1. α-gallium(III) nitride, point defect W_i, charge +2, spin 1, about Cs symmetry, nucleus: Ga with 4 N at 1.93 to 2.00 Å, 4.54 Å from the atom with the most spin: HSE quadrupole coupling eQVzz/h of ⁶⁹Ga 17.6 MHz, field-gradient asymmetry η 0.03, net spin on the atom (in its Voronoi cell) 0.013 electrons, net s spin on the atom (in its PAW sphere) 0.004 electrons, net p spin on the atom (in its PAW sphere) 0.008 electrons, net d spin on the atom (in its PAW sphere) 0.001 electrons